Calculated properties

PET-OMAD-S+D3(BJ) (machine-learned potential) gives In$_3$GaTe$_2$Se$_2$ (P3m1) a formation energy of -0.29 eV per atom.

PBEsol predicts that Cs$_2$PbSnCl$_6$ (P4/m) (uniaxial strain ∥ [110]: -2%) has a volume of 33.2 Å³ per atom.